Computed values

Task: estimate the r2SCAN meta-GGA result for an added Co atom in a-SiCN:H (H content 21 at.%) (charge state +3, E$_{F}$ at midgap, averaged over the lowest-energy site of each cell) (remark: not checked against measurements; the glass is a bond-switching model; the guest binds to a flaw of the glass in some cells; the glass settled further in some cells).
Answer: E$_{sol}$ (ref. bulk Co) 4.47 eV and solution energy relative to a free Co atom -0.15 eV

Task: estimate the HSE06 ΔSCF on r²SCAN+rVV10 geometries result for a C atom (bonded to H, N and C; one of 2 alike) of intact adsorbed pyridine on Cu$_{2}$O(111) (clean surface) (0.81 nm⁻² coverage) (remark: its lab check passed, but had no case like this; another termination may be more stable; the surface is metastable, as it has a lower form; includes a rearrangement of the slab; less sure, as electrons probably drifted into a level that the hole pulls down).
Answer: C 1s binding energy (referenced to the vacuum level of the adsorbate-free surface, calibrated to one measured line) 291.47 eV

Q: What does DD-PBE0 on HSE06 geometries give for a complex of a P atom occupying a Si lattice site and F at an interstitial site (P$_\text{Si}$–F$_\text{i}$) in 4H-carborundum [P6$_{3}$mc, No. 186] (4H polytype, charge +1, spin 1/2, on the quasi-cubic site of Si, about C1 symmetry, nucleus: C with 1 P at 1.80 Å and 3 Si at 1.89 to 1.93 Å, 2.65 Å from the atom with the most spin) (remark: this charge is never the stable one)?
A: The A$_{iso}$(¹³C) is 14.9 MHz, the anisotropic ¹³C HFC A$_{aniso}$ (A∥ = A$_{iso}$ + 2A_aniso) is 2.90 MHz and the Voronoi spin population of the atom is 0.025 electrons.

Task: estimate the DFT (PBEsol) result for H on Te's site in ZnTe [F-43m] (charge +1, H relaxed off the site, like an interstitial beside a vacancy).
Answer: distance r(H–Zn) to the 2 nearest Zn atoms adjacent to H or to its site before relaxation 1.78 Å, longitudinal force constant between H and each of the 2 nearest Zn atoms neighboring it or its starting site 1.9 eV/Å², interatomic distance between H and the 3rd through 4th nearest of the zinc atoms neighboring it or its unrelaxed position 3.96 Å and H–Zn bond-stretching force constant (3rd to 4th closest Zn atoms among the neighbours of H and of its original site) -0.1 eV/Å²

Task: estimate the r2SCAN meta-GGA result for an In atom (bonded to 5 O; 3.63 Å from the defect) at interstitial H (charge -1; as a hydroxyl; nearest metals In at 2.6 Å, Zn at 2.6 Å, Zn at 2.6 Å, In at 2.7 Å and In at 2.8 Å) in amorphous phase of In-Ga-Zn-O with 2:1:2 cation stoichiometry (remark: such values missed their lab check, which had only other elements; a learned potential made the glass; it may ionize in a larger cell; metals trap two of the electrons, and in HSE06 such forms are almost never as stable as charge +1).
Answer: ¹¹⁵In nuclear quadrupole coupling constant (C_Q) 175 MHz and asymmetry parameter η of the electric field gradient tensor 0.83

Task: estimate the optB86b-vdW result for 5-layer MoSe$_{2}$ in AbA CaC BcB CaC AbA stacking (registry given bottom first, anions in caps) (remark: not checked against measurements; sensitive to the choice of valence shells).
Answer: interlayer binding energy per interface 24.97 meV/Å^2

Q: What does r²SCAN+rVV10 give for an m-ZrO$_{2}$ ($\bar{1}$11) slab in vacuum (P21/c, 6 cation layers) (2 H$_{2}$O on each face, 2 Gd_Zr + 1 V_O per 44 Å² cell, dopants in the subsurface cation layer) (remark: not checked against measurements)?
A: The energy to dissolve cubic bixbyite Gd$_{2}$O$_{3}$ in the host and precipitate monoclinic ZrO$_{2}$ is 0.425 eV per Gd.

Task: estimate the r2SCAN meta-GGA result for an O atom (bonded to 4 In at 2.14 to 2.50 Å) in amorphous In-Ga-Zn oxide (In:Ga:Zn = 10:1:1) (defect-free, quenched sample 5) (remark: such values missed their lab check; a learned potential made the glass).
Answer: ¹⁷O C_Q 4.09 MHz and asymmetry parameter η of the electric field gradient tensor 0.56

Q: What does LAK on r²SCAN geometries give for an O atom (neighbours Ga at 1.80 Å (which has 5 O), In at 2.03 Å (6 O), In at 2.11 Å (6 O); 3.92 Å from the defect) at an O vacancy (charge 0; the missing O was bonded to 1 In, 1 Ga and 2 Zn; nearest metals Ga at 1.3 Å, Zn at 1.8 Å, Zn at 1.9 Å, In at 2.4 Å and In at 3.3 Å) in amorphous In-Ga-Zn oxide (In:Ga:Zn = 2:3:1) (remark: such values missed their lab check; a learned potential made the glass; the sign means little, as η is near 1)?
A: The ¹⁷O C_Q is 3.35 MHz and the asymmetry parameter η of the electric field gradient tensor is 0.90.

Q: What does r2SCAN meta-GGA give for an O atom (bonded to 1 In, 1 Ga and 1 Zn; 3.41 Å from the defect) at an O vacancy holding two H (charge +2; as one H on metal and a hydroxyl; the missing O was bonded to 1 In, 1 Ga and 1 Zn; nearest metals Ga at 2.0 Å, In at 2.2 Å, Zn at 2.2 Å, Ga at 3.2 Å and Ga at 3.8 Å) in amorphous phase of In-Ga-Zn-O with 1:4:1 cation stoichiometry (remark: such values missed their lab check; a learned potential made the glass)?
A: The ¹⁷O C_Q is 5.97 MHz and the asymmetry parameter η of the electric field gradient tensor is 0.16.

Task: estimate the DFT (PBEsol) result for antisite mixing between the sublattices of Al3 Zr4 [P6/mmm, No. 191] (long-range order parameter S = 0.01, with 1 fully ordered and 0 fully disordered) (remark: the lattice partly rebuilt itself on relaxing; a cell changed shape, which a film might not allow).
Answer: root mean square deviation (RMSD) of atomic positions from the lattice sites 1.03 Å and largest eigenvalue of the strain tensor relative to the volume-matched perfect crystal, in any cell, accurate to within 2 points 6.9 %

Task: estimate the r²SCAN-D4/SMD//B3LYP-D4 result for the aqueous cleavage of the Si-H bond in Si(SiH$_{3}$)$_{2}$(OH)-H (Si cluster model) by HF with H$_{3}$O⁺ (with 3 extra waters treated explicitly, 1 mol L⁻¹ preassembled etchant, via an associative path other than the lowest path identified) (remark: this method missed its lab check).
Answer: activation free energy at 25 °C (largest rise from the reactants or any earlier minimum) 71.8 kJ mol⁻¹

Task: estimate the harmonic transition-state theory on r²SCAN+rVV10//rev-vdW-DF2 result for acac(ads) → CH$_{3}$CCHC(CH$_{3}$)O(ads) + O(ads) on Al-terminated Ni$_{2}$Al$_{3}$(10$\bar{1}$1) (acac: acetylacetonate) (remark: the same calculation in rev-vdW-DF2 missed its lab check on barriers).
Answer: log₁₀ of the forward rate constant k$_{f}$ (s⁻¹) at 200 °C 9.7, log₁₀ of the forward rate constant k$_{f}$ (s⁻¹) at 300 °C 10.1, log₁₀ of the forward rate constant k$_{f}$ (s⁻¹) at 400 °C 10.5 and log₁₀(k_−1/s⁻¹), reverse step, per site with θ = 1 for each reacting adsorbate, T = 300 °C -1.8

Q: What does harmonic transition-state theory on optB88-vdW//rev-vdW-DF2 give for the reaction Mo(C6H6)2* + O* → Mo(cyclo[CCHCHCHCHCH])(C6H6)* + OH* on Mo(321) precovered with 10.8 O per nm² (supercell area of 1.67 nm²) (remark: the same calculation in rev-vdW-DF2 missed its lab check on clean surfaces' barriers; includes a transfer of charge that depends on the cell, and is probably overstated; an adsorbed state may be short-lived; it may split as it lands; the barrier may be too high, as the path starts above the reactants' lowest state; may be too fast, as any rise to the separated fragments isn't counted)?
A: The log₁₀(k$_{1}$/s⁻¹), forward step, per site with θ = 1 for each adsorbed reactant, T = 200 °C is -14.5, the log₁₀(k$_{1}$/s⁻¹), forward step, per site with θ = 1 for each adsorbed reactant, T = 300 °C is -9.9 and the log₁₀(k$_{1}$/s⁻¹), forward step, per site with θ = 1 for each adsorbed reactant, T = 400 °C is -6.6.

Task: estimate the r2SCAN meta-GGA result for an O atom (bonded to 2 In and 2 Zn; 3.84 Å from the defect) at an O vacancy holding one H (charge +1; as H on metal; the missing O was bonded to 2 In and 2 Zn; nearest metals Zn at 1.9 Å, In at 2.1 Å, In at 2.2 Å, Zn at 2.7 Å and Zn at 3.4 Å) in amorphous In-Zn oxide (In:Zn = 1:2) (remark: such values missed their lab check; a learned potential made the glass; includes a lasting rearrangement of the glass).
Answer: ¹⁷O C_Q 1.55 MHz and asymmetry parameter η of the electric field gradient tensor 0.68

Task: estimate the LC-ωPBE-D3(BJ)/SMD//B3LYP-D4 result for the aqueous cleavage of the Si-C bond of Si(OH)$_{3}$-CH$_{2}$F (a cluster model of a low-k film, as made or after a plasma) by acid hydrolysis with H$_{3}$O⁺ (explicit solvation by 3 further H2O, 1 mol dm⁻³ etchant, associative mechanism as an alternative to the lowest route found) (remark: this method missed its lab check; probably too high, as the hydronium must stay beside the bond).
Answer: activation free energy at 25 °C (largest rise from the reactants or any earlier minimum) 198.5 kJ mol⁻¹

Q: What does r²SCAN with a full core hole give for an O atom (neighbours Ga at 1.87 Å (which has 5 O), Zn at 1.97 Å (4 O), In at 2.11 Å (6 O); 3.07 Å from the defect) at an O vacancy (charge 0; the missing O was bonded to 1 In, 1 Ga and 1 Zn; nearest metals In at 1.4 Å, Zn at 1.9 Å, Zn at 2.7 Å, Ga at 3.1 Å and In at 3.4 Å) in amorphous phase of In-Ga-Zn-O with 4:2:3 cation stoichiometry (broadened by 1 eV, energy scale aligned to the experimental peak of ZnO) (remark: such values missed their lab check; a learned potential made the glass)?
A: The O K-edge absorption threshold (taken at a cross-section of 0.25 Mb) is 531.62 eV, the centroid energy of the O K-edge absorption spectrum between 528 and 548 eV is 538.97 eV, the position of the 1st of 3 absorption peaks at the O K edge is 533.6 eV, the energy of the 2nd of 3 maxima in the oxygen K-edge X-ray absorption spectrum is 540.9 eV and the photon energy at the 3rd of 3 O K-edge absorption maxima is 543.0 eV.

Task: estimate the r²SCAN on HSE06 geometries result for a Mo atom occupying a Ti lattice site (MoTi) in antiferrodistortive strontium titanium trioxide (charge 0, spin 1, about C4h symmetry, nucleus: Ti with 6 O at 1.93 to 2.00 Å, 3.93 Å from the atom with the most spin, mean of 4 alike) (remark: not checked against measurements; some of the distortion may be the host's own).
Answer: ⁴⁷Ti quadrupolar coupling constant 4.24 MHz

Q: What does r²SCAN on r²SCAN+rVV10 geometries give for a Cl atom (bonded to Zr; accepting 2 H bonds from O; one of 4 alike) of intact adsorbed ZrCl4 on β-Si3N4(0001) with 6.0 OH and 6.0 NH per nm² (coverage 0.67 per nm²) (remark: the surface is metastable, as it has a lower form; a bond of the surface opens)?
A: The ground-state Bader charge of Cl is -0.69 e, the Bader charge on core-ionised Cl, counting the hole's positive charge is 0.03 e, the ΔN$_{Bader}$ of the adsorbate (core-hole state minus ground state, overestimates charge transfer) is 0.15 and the spread of the Cl 2p3/2 initial-state shifts across like atoms (highest minus lowest) is 0.13 eV.

Q: What does r²SCAN+rVV10 give for the removal of one surface atom as GaBr(g) on Br adsorbed on clean GaAs(110), coverage 3.0 nm⁻² (1.35 nm² supercell) (remark: not checked against measurements; a rebuilt layer, which a real surface needn't reach; an upper bound)?
A: The removal energy at the easiest site found, with any ligands taken from the surface is 2.92 eV.

Q: What does HSE06 on r²SCAN geometries give for interstitial fluorine at the 90° Shockley partial with an phosphorus core in indium monophosphide [F$\bar{4}$3m, No. 216] (Burgers vector 1/6⟨112⟩, line along ⟨110⟩, glide plane (111), core structure: glide set, with the double-period reconstruction, one defect per 16.7 Å of line) (remark: the same calculation in r2SCAN missed its lab check in Si; includes the potential of a charged line, which depends on the cell)?
A: The defect–dislocation interaction energy at defect charge q = -1, with attraction counted as positive is 0.85 eV.

Task: estimate the r2SCAN meta-GGA result for niobium trialuminide [I4/mmm, No. 139] (D022 structure, [100] tensile loading, all other stress components relaxed to zero).
Answer: tensile Cauchy stress σ at a strain of 1% 2.24 GPa, tensile Cauchy stress σ at a strain of 2.5% 5.53 GPa, tensile Cauchy stress σ at a strain of 5% 10.7 GPa, tensile Cauchy stress σ at a strain of 7.5% 15.4 GPa, tensile Cauchy stress σ at a strain of 10% 19.5 GPa and tensile Cauchy stress σ at a strain of 12.5% 22.8 GPa

Task: estimate the harmonic transition-state theory on r²SCAN+rVV10//rev-vdW-DF2 result for the surface step SiI$_{2}$N(C(CH$_{3}$)(NCH$_{3}$))(CH$_{3}$)* → Me-amd* + SiI$_{2}$* on the Ni/Si-terminated NiSi(010) surface (axes b < a < c) (Me-amd: N,N'-dimethylacetamidinate) (remark: the same calculation in rev-vdW-DF2 missed its lab check on barriers).
Answer: log₁₀ of the forward rate constant k$_{f}$ (s⁻¹) at 200 °C 0.8, log₁₀ of the forward rate constant k$_{f}$ (s⁻¹) at 300 °C 3.0, log₁₀ of the forward rate constant k$_{f}$ (s⁻¹) at 400 °C 4.6 and log₁₀(k_−1/s⁻¹), reverse step, per site with θ = 1 for each reacting adsorbate, T = 300 °C -6.2

Q: What does DD-r²SCAN give for a complex of a substitutional B dopant and a substitutional N dopant (BSi–NSi) in elemental silicon (μ$_{tot}$(q = 0) = 0 μB, μ$_{tot}$(q = -1) = 1 μB) (remark: from an extrapolated curve; such barriers missed their lab check, and real ones can be far lower)?
A: The height of the crossing point above the initial-state minimum in the configuration coordinate diagram, hole capture at q = -1 is 1.35 eV.

Q: What does DD-r²SCAN give for a Mn atom occupying a Zr lattice site (MnZr) in baddeleyite (zirconium(IV) oxide) (μ$_{tot}$(q = -1) = 4 μB, μ$_{tot}$(q = -2) = 5 μB)?
A: The (-/2-) double acceptor level above the valence band is 3.03 eV and the (-/2-) double acceptor level below the conduction band is 2.98 eV.

Task: estimate the DFT (PBEsol) result for Mn at the symmetric Σ9 (114)[1$\bar{1}$0] tilt GB in Ir (fcc) (Ir-site substitution, solute areal density 3.19 nm⁻²) (remark: a lower structure may exist).
Answer: moment on the Mn solute atom 3.40 μ_B

Q: What does HSE06 hybrid DFT give for an O atom occupying a F lattice site (OF) in rutile magnesium difluoride [P4$_{2}$/mnm, No. 136] (atoms exchanged with reservoirs of the pure elements) (remark: not checked against measurements)?
A: The energy of formation for net charge +3 with the electron chemical potential at the VBM is 1.96 eV.

Task: estimate the HSE06 on r²SCAN geometries result for a Zn atom (bonded to 4 O; 1.99 Å from the defect) at an O vacancy (charge 0; the missing O was bonded to 1 Ga and 3 Zn; nearest metals Zn at 1.5 Å, Ga at 1.6 Å, Zn at 2.0 Å, Zn at 2.7 Å and Zn at 3.5 Å) in amorphous In-Ga-Zn oxide (In:Ga:Zn = 1:3:6) (remark: such values missed their lab check; a learned potential made the glass).
Answer: nuclear quadrupole coupling constant C_Q of ⁶⁷Zn -11.2 MHz

Q: What does rev-vdW-DF2 give for the band of the Hf-Cl stretch of Cl bonded to Hf (the higher in wavenumber of 2 such; one mode per cell) at the reacting site after the step N-H* + HfCl4 → N-HfCl3* + HCl on aminated monoclinic HfO2(001), with 3.8 bridging NH2 and 3.8 bridging OH per nm² (1.1 nm² cell) (remark: not checked against measurements; the product may have lower forms)?
A: The out-of-plane IR intensity per cell is 16 km/mol.

Q: What does r²SCAN+rVV10 give for the O$_{3}$/IrO$_{2}$(110) adsorption system with a bare substrate (molecularly adsorbed at 0.83 per nm²) (remark: this method missed its lab check; the thin slab distorts)?
A: The E$_{ad}$ (negative values indicate attraction to the surface) is -3.89 eV.

Q: What does ωB97M-V//ωB97X-D3(BJ) give for the gas-phase dissociative ionization e⁻ + CoCp(CO)(CNMe) → CoCp(CO) + CNMe⁺ + 2 e⁻ (CNMe: methyl isocyanide) (remark: not checked against measurements; the double hybrid and the other functionals disagree)?
A: The thermochemical threshold at 0 K is 12.58 eV.

Task: estimate the LAK on r²SCAN geometries result for an In atom (bonded to 6 O; 3.86 Å from the defect) at an O vacancy holding one H (charge -1; as H on metal; the missing O was bonded to 1 In and 2 Ga; nearest metals Ga at 1.8 Å, Ga at 2.0 Å, In at 2.4 Å, Ga at 2.8 Å and In at 3.1 Å) in amorphous indium gallium oxide with an atomic In:Ga ratio of 2:1 (remark: such values missed their lab check, which had only other elements; a learned potential made the glass; it may ionize in a larger cell; metals trap two of the electrons, and in HSE06 such forms are almost never as stable as charge +1).
Answer: ¹¹⁵In nuclear quadrupole coupling constant (C_Q) 166 MHz